Simulation summary

Within HSE06+D3(BJ), a neutral Li interstitial in VSn4S5Se5 (P3m1) (45-atom cell) (remark: doubtful: the cells may differ in a second way, such as a distortion that only some of them made, so their differences needn't come from the stated change) is found to have a net μ_spin per cell of 3.516 μ_B and a largest on-site spin moment of 1.830 μ_B. Co3FeSc4 (#139) was studied in HSE06 hybrid DFT (remark: doubtful: it includes the strain energy of another functional's geometry), where its formation energy from the elements equals -0.06 eV/atom. a (110)-oriented Te4Tl4Zr surface (#12) (8.1 Å film) was studied in DFT (PBEsol), where its specific surface energy equals 0.35 J m-2. ordered In0.25Al0.75Sb (#8) was studied in DFT (PBEsol), where its unit-cell parameter a equals 7.621 Å, its cell length b equals 4.420 Å, its cell length c equals 14.52 Å, its density equals 4.634 g/cm3, its average nearest-neighbour interatomic distance equals 2.690 Å and its mean interatomic distance between indium and its 4 nearest neighbouring atoms equals 2.776 Å. Within r2SCAN meta-GGA, a (010)-oriented Ga5InMg6 surface (#12) (6.4 Å film) is found to have an average nearest-neighbour interatomic distance of 2.896 Å, a distance between the top and bottom atomic planes of the slab of 4.528 Å and a minimum interatomic distance of 2.867 Å. Within MACE-MPA-0 (machine-learned potential), a (100)-oriented AlMg4Pd surface (#97) (6.7 Å film) is found to have a specific surface energy of 0.87 J m-2. Within DFT (PBEsol), the (11-20) surface of Y4Ag2InGa (R-3m) (10.2 Å film) is found to have a specific surface energy of 1.11 J m-2. a (110)-oriented Ag2RhSr4 surface (#12) (8.8 Å film) was studied in r2SCAN meta-GGA, where its average nearest-neighbour interatomic distance equals 2.934 Å, its distance between the top and bottom atomic planes of the slab equals 7.677 Å and its minimum interatomic distance equals 2.834 Å. Tin replacing magnesium in CaMg4Pd2 (#136) (1 in 16) was studied in r2SCAN meta-GGA, where its unit-cell parameter a equals 8.131 Å, its cell length c equals 4.451 Å, its mean distance between the dopant and its 9 nearest neighbours equals 2.926 Å and its atomic volume change ΔΩ/Ω0 equals 0.000 %. Neutral antisite tantalum on the tellurium sublattice (site 2 of 3) in S5TaTe3W3 (#6) (24-atom cell) was studied in r2SCAN+rVV10, where its electronic density of states near the Fermi level (within about 0.4 eV) equals 0.157 states/eV per atom. a (010)-oriented F4MgPd surface (#65) (6.7 Å film) was studied in HSE06 hybrid DFT, where its ionization potential (IP) equals 8.35 eV. Within DFT (PBEsol), ScTaC2 (Pmmn) is found to have a bulk modulus of 248 GPa. Sodium replacing tantalum (site 2 of 2) in 6R-S2Ta (1 in 8) was studied in r2SCAN+rVV10, where its ΔE_sub equals 3.69 eV. Within HSE06 hybrid DFT, a (110)-oriented HfMoNiTi surface (#99) (11.2 Å film) is found to have an electronic density of states near the Fermi level (within about 0.2 eV) of 0.702 states/eV per atom. a (101)-oriented Ca3La4 surface (#139) (11.1 Å film) was studied in HSE06 hybrid DFT, where its theoretical band gap equals 0.00 eV. Mo3Ni (#223) was studied in HSE06 hybrid DFT, where its electronic density of states near the Fermi level (within about 0.4 eV) equals 0.772 states/eV per atom. Within DFT (PBEsol), a neutral ruthenium monovacancy in PdRuZr4 (#123) (24-atom cell) is found to have an electronic density of states near the Fermi level (within about 0.4 eV) of 0.804 states/eV per atom. HfSiTa (#129) was studied in DFT-LDA (remark: doubtful: it includes the strain energy of another functional's geometry), where its formation energy from the elements equals -0.69 eV/atom. Within HSE06 hybrid DFT, sodium replacing strontium in Bi2O6PdSr (#146) (1 in 4) (remark: doubtful) is found to have a theoretical maximum bandgap in the neighbourhood of the Fermi energy of 1.026 eV. a (100)-oriented Pb3SSeTe surface (#12) (19.5 Å film) was studied in HSE06 hybrid DFT, where its conduction band minimum below the vacuum level equals 3.80 eV. C2CrN4Ti5 (#1) was studied in optPBE-vdW, where its electronic density of states near the Fermi level (within about 0.4 eV) equals 0.401 states/eV per atom, its spin polarization ratio near the Fermi energy equals 1.85 % and its largest on-site spin moment equals 2.000 μ_B. Within DFT (PBEsol), germanium replacing gallium (site 1 of 3) in FeGa (#166) (1 in 13) is found to have a unit-cell parameter a of 12.23 Å, a cell length c of 7.562 Å, a mean distance between the dopant and its 12 nearest neighbours of 2.497 Å and an atomic volume change ΔΩ/Ω0 of -0.227 %. Within r2SCAN+SOC, a neutral Ta vacancy (site 2 of 3) in Ta7Nb9 (Pm-3m) (32-atom cell) is found to have an electronic density of states near the Fermi level (within about 0.4 eV) of 1.174 states/eV per atom. Ta2WMn (Pmma) was studied in PBEsol+DMFT, where its theoretical band gap equals 0.00 eV.